DFT results

Crystal & Space group & Method & ρ [g/cm³] & Energy above the convex hull of competing phases [meV/atom] & Cohesive energy per atom [eV per atom] \\
\hline
NaLaVO4 & P4/nmm & r²SCAN & 5.14 & 36 & 5.96 \\